Simulation summary

At the PBEsol + SOC level, Y2Ni2Sn (space group Immm) shows an electrical resistivity along the a axis at 300 K of 29 uOhm cm, a ρ (I ∥ b) at 300 K of 50 uOhm cm and a c-axis resistivity at 300 K of 33 uOhm cm. At the r²SCAN level, tetragonal sodium tin sulfide (Na₄SnS₄) (space group P4̄2₁c) (remark: signs depend on the cell's orientation) shows a second harmonic generation (SHG) coefficient d14 of 4.98 pm/V. According to r2SCAN + SOC, p-type transport in monoclinic K₂LiBO₃ (space group C2) (remark: The holes are so heavy that they may hop rather than move in bands, which the calculation assumes) has a Seebeck coefficient S at T = 600 K and doping concentration 1e+18 cm⁻³ of 822 μV/K, a Seebeck coefficient S at T = 600 K and doping concentration 1e+19 cm⁻³ of 624 μV/K, a Seebeck coefficient S at T = 600 K and doping concentration 1e+20 cm⁻³ of 425 μV/K and a Seebeck coefficient S at T = 600 K and doping concentration 1e+21 cm⁻³ of 223 μV/K. According to r²SCAN, orthorhombic intermetallic Mg₅In₂ (space group Ibam) has a T_c using a Morel–Anderson pseudopotential μ* of 0.10 of 0.37 K and a T_c using a Morel–Anderson pseudopotential μ* of 0.16 of 0.00 K.